First-principles data

Calculations on WAu [Pm-3m] with DFT (PBEsol) yield a volumetric mass density of 19.27 g cm⁻³, an average nearest-neighbor distance of 2.773 Å, a lattice parameter along the a axis of 3.201 Å and an Au-site bond length averaged over the 8 nearest neighbours of 2.773 Å.